DFT results

PBEsol gives a 2D sheet of AlCl3 (-1% biaxial strain in its plane) an electron effective mass of 1.25 m0.

PBEsol gives LaScNiO4 in I4mm, #107 (at 6 GPa) a volume per atom of 11 Å3/atom.